Simulation summary

## IrBaO₃ [No. 186]
rSCAN results
near-Fermi-level density of states (DOS, window half-width ≈ 0.4 eV): 0.444 states/eV per atom

## GaBa₂AsO [No. 2], neutral native gallium interstitial (Gaᵢ), supercell size: 30 atoms, reference: pure elements
PET-OMat-S (machine-learned potential) results
defect formation enthalpy ΔHf: 1.4 eV